r2SCAN meta-GGA predicts that a Zn atom (bonded to 4 O at 1.92 to 1.96 Å) in amorphous GaZnO_x (Ga/Zn = 2/1) (pristine, quenched model 7) (remark: such values missed their lab check; a learned potential made the glass) has a ⁶⁷Zn C_Q of 24.8 MHz and an EFG asymmetry parameter η of 0.28.

r2SCAN meta-GGA predicts that an O atom (bonded to 2 In and 1 Ga at 1.79 to 2.19 Å) in amorphous multicomponent oxide with In, Ga and Zn cations in a mole ratio of 2:3:1 (pristine, quenched model 7) (remark: such values missed their lab check; a learned potential made the glass) has a C_Q (e²qQ/h) of ¹⁷O of 6.21 MHz and an EFG asymmetry parameter η of 0.06.

DD-r2SCAN gives a magnesium–lithium defect pair (Mg<sub>Ga</sub>–Li<sub>i</sub>) in cubic AsGa (lowest-energy configuration for each charge state) a lowest principal value of the force dipole tensor at defect charge q = 0 (positive when it dilates the crystal) of 5.9 eV, a second-largest principal component of the elastic dipole tensor for charge state 0 (positive if the defect expands the lattice) of 7.3 eV and a highest principal component of the elastic dipole tensor, P<sub>max</sub> (charge state 0, positive for expansion of the host) of 7.3 eV.

HSE06 on r2SCAN geometries gives an In atom (bonded to 5 O; to 6 O without the defect; 3.32 Å from the defect) at an O vacancy (charge 0; the missing O was bonded to 1 In and 2 Ga; nearest metals In at 1.7 Å, Ga at 1.8 Å, Ga at 2.8 Å, Ga at 3.1 Å and In at 3.3 Å) in amorphous InGaO_x (In/Ga = 1/2) (remark: such values missed their lab check, which had only other elements; a learned potential made the glass; includes a lasting rearrangement of the glass) a ¹¹⁵In NQCC (C_Q) of 169 MHz.

r2SCAN meta-GGA gives an O atom (bonded to 3 In and 1 Zn; 2.46 Å from the defect) at interstitial H (charge +1; as a hydroxyl; nearest metals Zn at 2.5 Å, In at 2.6 Å, Zn at 2.6 Å, Zn at 2.6 Å and In at 3.0 Å) in amorphous InZnO_x (In/Zn = 1/2) (remark: such values missed their lab check; a learned potential made the glass; includes a lasting rearrangement of the glass) a C_Q (e²qQ/h) of ¹⁷O of -3.01 MHz and an EFG asymmetry parameter η of 0.22.

r2SCAN+rVV10 on rev-vdW-DF2 geometries predicts that an ordered monolayer of the thiol C11H25NS (R-SH → RS* + ½ H2, R = 11-aminoundecyl) on clean Ni(111) single-crystal surface (areal density 5.5 nm⁻², 2-molecule supercell) (remark: this kind of calculation missed its lab check; such changes were mostly too negative) has a work function change upon coating of -1.51 eV.

PBEsol on r2SCAN+rVV10 geometries gives the 8-formula-unit perovskite BaZrO<sub>3</sub> cell containing 1 Y in place of Zr and 1 H on interstitial sites (most stable configuration found, fully relaxed, P1 symmetry, pseudocubic a ≤ b ≤ c) (remark: this method missed its lab check) a high-frequency dielectric constant along a of 4.81, a clamped-ion permittivity along the b axis of 4.76 and a high-frequency dielectric constant along c of 4.85.

RPBE on r2SCAN geometries predicts that Nb-site Sb in amorphous NbN (averaged over the different sites) (remark: not checked against measurements; a learned potential made the glass) has an E<sub>sub</sub> (vs. bulk Sb and bulk Nb) of 3.89 eV.

RPBE on rescaled r2SCAN geometries (VASP) gives Be substituting for Ag at the (111) coherent twin boundary in cubic Ag (space group #225) (relative to the bulk site) (remark: not checked against measurements) an E<sub>site</sub> at d = 0.0 Å from the fault center (hexagonal layer) of -0.010 eV and a site energy ΔE in a cubic (ABC) stacking environment, 2.4 Å from the central plane of the planar defect of 0.004 eV.

RPBE//r2SCAN+rVV10 predicts that the ligand transfer F* + HBr → Br* + HF, which hands Br to a top In atom (originally bonded to 6 F) on InF<sub>3</sub> (01-12) surface (1.17 nm² surface cell) (remark: r2SCAN+rVV10 missed its lab check on barriers) has a forward activation barrier starting from the adsorbed reactant of 0.07 eV, a transition state energy with respect to the separated reactants of 0.19 eV and a backward barrier from the adsorbed product state of 0.86 eV.

optB86b-vdW on r2SCAN geometries predicts that Sc on Al's site in NbAl3 (space group I4/mmm) (the lowest of the inequivalent sites, rich limits set by the pure elements or spontaneous vacancies, ignoring other compounds) (remark: not checked against measurements) has a Sc impurity formation energy in the Nb-rich limit, referenced to bulk Sc of -0.06 eV and a Sc impurity formation energy in the Al-rich limit, referenced to bulk Sc of 0.50 eV.

r2SCAN+rVV10 gives the etch step (*N)SiF3 + HF(g) → *NH + SiF4(g) (HF breaking the last Si-N back bond; once the site has reacted with 2 HF; the site also has a dative bond to *NH2) on amorphous Si3N4 with 4.3 NH2 and 4.3 NH per nm² (at the Si that starts bonded to F at 1.61, F at 1.61, F at 1.63, N at 1.73 and N at 2.15 Å, whose 1.73 Å bond breaks, 1.16 nm² cell) (remark: one patch of a glass that a learned potential made; one site of one small amorphous model; the surface is metastable, as it has a lower form) a ZPE correction to E<sub>ads</sub> (before reaction) of 0.07 eV.

r2SCAN-D4/SMD//B3LYP-D4 gives NH<sub>3</sub>-facilitated water attack on cluster-modeled SiGe (Ge(OH)<sub>3</sub>-SiH<sub>3</sub>) with Ge-Si bond rupture in an aqueous medium (3 additional explicit water molecules, 1 M etchant, associative mechanism) (remark: this method missed its lab check) a G(product complex) − G(separated reactants) at 25 °C of 3.8 kJ/mol.

HSE06 on r2SCAN geometries predicts that a Ga atom (bonded to 4 O; 3.38 Å from the defect) at interstitial H (charge -1; as a hydroxyl; nearest metals Zn at 2.6 Å, Ga at 2.7 Å, In at 2.7 Å, In at 2.7 Å and Zn at 3.1 Å) in amorphous In-Ga-Zn oxide (In:Ga:Zn = 2:1:1) (remark: such values missed their lab check; a learned potential made the glass; it may ionize in a larger cell; metals trap two of the electrons, and in HSE06 such forms are almost never as stable as charge +1) has a ⁷¹Ga quadrupole coupling constant (C_Q) of -26.1 MHz.

HSE06 on r2SCAN geometries predicts that an O atom (bonded to 3 Ga; 2.67 Å from the defect) at an O vacancy (charge +2; the missing O was bonded to 1 In and 2 Ga; nearest metals In at 1.9 Å, Ga at 2.0 Å, Ga at 2.6 Å, Ga at 2.7 Å and In at 3.3 Å) in amorphous In-Ga oxide (In:Ga = 1:5) (remark: such values missed their lab check; a learned potential made the glass; includes a lasting rearrangement of the glass) has a C_Q (e²qQ/h) of ¹⁷O of 5.83 MHz.

HISS gives a near-interface Si dangling bond with two Si and one Ge back-bonds at SiO<sub>2</sub> on Si-strained Si<sub>0.5</sub>Ge<sub>0.5</sub>(001) (0.8 Å into the Si0.5Ge0.5 from interface 2, total charge 0, reaction: Si• + HCl → Si-Cl + H) (remark: one path at one site in one model; the released atom ends up bonded, not free; not checked against measurements) an E<sub>IS</sub> − E(DB⁰) − E(HCl, gas) of 1.32 eV and a relative energy of the final state (zero: separated neutral dangling bond and HCl gas molecule) of 0.36 eV.

HSE06 on r2SCAN geometries predicts that an O atom (bonded to 3 Ga; to 4 Ga without the defect; 1.97 Å from the defect) at an O vacancy (charge +2; the missing O was bonded to 3 Ga; nearest metals Ga at 1.9 Å, Ga at 1.9 Å, Ga at 2.0 Å, Ga at 3.1 Å and Ga at 3.2 Å) in amorphous Ga2O3 (remark: such values missed their lab check; a learned potential made the glass; the sign means little, as η is near 1) has a C_Q (e²qQ/h) of ¹⁷O of 3.10 MHz.

r2SCAN+rVV10 with HSE06 band edges predicts that interstitial N in MgZnSe2 (space group P-4m2) (an ordered alloy, with the pure elements as reservoirs) (remark: a lower state may be missing; not checked against measurements) has an energy of defect formation with the Fermi level at the gap centre of 3.20 eV and a most stable charge state with the Fermi level at midgap of 0.00 e.

r2SCAN+rVV10 gives initially bare monoclinic WO3(001), after replacing 3.7 O per nm² by 2 Cl each (1.08 nm² cell) a valence-band maximum (VBM) of the upper half-slab on the absolute vacuum scale of -8.10 eV and a conduction band minimum of the slab's upper half relative to vacuum of -6.53 eV.

HSE06 on r2SCAN geometries gives a Zn atom (bonded to 5 O; to 4 O without the defect; 2.52 Å from the defect) at interstitial H (charge -1; as a hydroxyl; nearest metals Ga at 2.3 Å, Zn at 2.5 Å, Zn at 3.0 Å, In at 3.2 Å and Zn at 3.4 Å) in amorphous multicomponent oxide with In, Ga and Zn cations in a mole ratio of 1:3:2 (remark: such values missed their lab check; a learned potential made the glass; metals trap two of the electrons, and in HSE06 such forms are almost never as stable as charge +1) a ⁶⁷Zn C_Q of 30.1 MHz.

DFT (PBEsol) gives the band of the umbrella of CH3 bonded to O (mixed with the antisymmetric deformation of CH3 bonded to O; 2 modes per cell) at the reacting site after the step O-H* + SiPh(OMe)3 → O-SiPh(OMe)2* + MeOH on hydroxylated α-Al2O3(0001), with 15.3 bridging OH per nm² (1.4 nm² cell) (remark: not checked against measurements; the product may have lower forms; rough, from few k-points) an IR intensity per cell summed over both in-plane directions of 6.3 km/mol.

HSE06 hybrid DFT predicts that self-trapped holes (a peroxide at charge +2) in amorphous In-Ga-Zn oxide (In:Ga:Zn = 2:1:3) (remark: a learned potential made the glass; not checked against measurements, and a related check on crystals missed) has a standard deviation of the (+2/0) charge transition level across sites at the top of the valence band of 0.18 eV.

r2SCAN meta-GGA gives an O atom (bonded to 1 In and 2 Ga; 3.21 Å from the defect) at interstitial H (charge +1; as a hydroxyl; nearest metals Ga at 2.3 Å, Ga at 2.6 Å, In at 2.7 Å, Ga at 2.8 Å and In at 3.0 Å) in amorphous multicomponent oxide with In, Ga and Zn cations in a mole ratio of 1:2:1 (remark: not checked against measurements; a learned potential made the glass; without the cell's charged background, about 0.2 eV higher per unit of positive charge; with the core hole its sign may differ) an initial-state O 1s core-level shift (CLS) from the mean O binding energy in the defect-free film of 0.17 eV and an O 1s binding energy shift without final-state effects, relative to the same atom in the absence of the defect of 0.19 eV.

r2SCAN molecular dynamics predicts that the recoil ejection of MgF from the surface of initially bare MgO(100), then modified (O replaced by 2 F: 11.4 per nm²) (kick along the outward normal to the group MgF as a whole with ligands that it shared with its neighbours, which has 4 Mg-F and 1 F-Mg bonds to the surface and whose Mg lies 0.45 Å below the highest atom, 1.41 nm² cell at 0 K, one trajectory after a recoil of 13.8 eV) has a force on the MgF group directed back towards the surface at 6.96 fs of 2.70 eV/Å, a force on the MgF group directed back towards the surface at 14.26 fs of 3.52 eV/Å, a force on the MgF group directed back towards the surface at 20.67 fs of 3.76 eV/Å, a force on the MgF group directed back towards the surface at 28.68 fs of 3.56 eV/Å, a force on the MgF group directed back towards the surface at 38.25 fs of 2.98 eV/Å and a force on the MgF group directed back towards the surface at 49.17 fs of 2.52 eV/Å.